Calculated properties

We ran r²SCAN on interstitial H at the Σ3 (111)[1-10] symmetric tilt grain boundary in CsCl-type NiAl (boundary loaded with 7.04 solute atoms per nm²) and found that its closest H-Ni approach is 1.59 Å, its QTAIM (Bader) atomic charge of the H solute is -0.62 e and its expansion normal to the boundary relative to the clean boundary is 0.16 Å.